We ran r²SCAN+rVV10 on SiH$_4$ adsorbed on a bare ZrN(100) slab (coverage 0.73 per nm², intact) (remark: the program warned about an electronic state) and found that its shortest bond from adsorbate H to surface Zr is 2.27 Å, its shortest bond from adsorbate Si to surface N is 1.74 Å and its maximum adsorption-induced Si–H bond length change is 0.114 Å.
When GeH$_4$ adsorbate on a fluorinated m-ZrO$_2$($\bar{1}$11) slab, 18.0 F atoms/nm² (coverage 0.75 per nm², intact) is calculated with r²SCAN+rVV10 (remark: the surface is metastable, as it has a lower form), the shortest bond from adsorbate H to surface Zr is 2.44 Å and the maximum adsorption-induced Ge–H bond length change is 0.024 Å.